Simulation summary

| Compound | Symmetry | measured | Theory | Formation energy [eV per atom] |
|---|---|---|---|---|
| Bi2HoO4Br | P4/mmm, No. 123 | - | DFT (r2SCAN) | -2.20 |
| Zn3Hf3N | Fd-3m, No. 227 | - | DFT (r2SCAN) | -0.80 |
| VCuO4 | Imma, No. 74 | - | r2SCAN+rVV10 | -1.68 |
| BaSe2 | C2/c, No. 15 | - | r2SCAN+rVV10 | -1.63 |
| Ni4YP2 | P42/mnm, No. 136 | - | DFT (r2SCAN) | -0.86 |
| VTl3Se4 | I-43m, No. 217 | - | r2SCAN+rVV10 | -0.63 |
| stenonite (Sr2AlCO3F5) | - | - | DFT (r2SCAN) | -3.41 |
| NaBO4H4 | P21/c, No. 14 | NaBO4H4 (P-1): formation enthalpy -378 kcal/mol (298 K) | r2SCAN+rVV10 | -1.65 |
| InLaBa2S5 | Cmc21, No. 36 | - | r2SCAN+rVV10 | -2.05 |
| BeBaF4 | Pnma, No. 62 | - | DFT (r2SCAN) | -3.94 |
| NiCsI3 | P63/mmc, No. 194 | - | r2SCAN+U+rVV10 | -0.89 |
| Hg2AgBS4 | Pmn21, No. 31 | - | DFT (r2SCAN) | -0.28 |
| ordered CuGa0.5Al0.5Te2 | I-4, No. 82 | - | r2SCAN+rVV10 | -0.36 |
| Ge2Se3 | R-3m, No. 166 | - | r2SCAN+rVV10 | -0.20 |
| YBiAs2O8 | I-4m2, No. 119 | - | DFT (r2SCAN) | -2.01 |
| In2Te5 | I4/m, No. 87 | In2Te5 (phase not stated): formation enthalpy -45.8 kcal/mol (298 K) | r2SCAN+rVV10 | -0.31 |
| ScYO3 | Imma, No. 74 | - | DFT (r2SCAN) | -3.79 |
| BaCu4TiO17P4 | P4212, No. 90 | - | DFT (r2SCAN) | -2.20 |
| Cr4CoMgO8 | I-4m2, No. 119 | - | r2SCAN+U | -2.38 |
| AgYbS2 | I41/amd, No. 141 | - | DFT (r2SCAN) | -1.38 |
| BaZrP2O8 | P-3m1, No. 164 | - | DFT (r2SCAN) | -3.07 |
| Sc4Au3LaO12 | Im-3, No. 204 | - | DFT (r2SCAN) | -2.50 |
| Zr5Ge4 | P41212, No. 92 | - | DFT (r2SCAN) | -0.92 |
| ZrGeO4 | I41/amd | - | DFT (r2SCAN) | -2.78 |
| Ba2P7Br | P21/m, No. 11 | - | r2SCAN+rVV10 | -0.94 |
| FeInF6 | R-3 | - | r2SCAN+U | -2.72 |
| Al2Ti | Cmmm, No. 65 | - | DFT (r2SCAN) | -0.47 |
| CrNa2Cl4 | P21/c, No. 14 | - | r2SCAN+U | -1.77 |
| Mn2SnO4 | Imma | - | r2SCAN+U | -1.99 |
| tetragonal spinel Rh2CuO4 | - | - | DFT (r2SCAN) | -0.85 |
| Bi4In2S9 | P-3c1 | - | r2SCAN+rVV10 | -0.50 |
| Mg2Cs3Cl7 | I4/mmm, No. 139 | - | r2SCAN+rVV10 | -2.35 |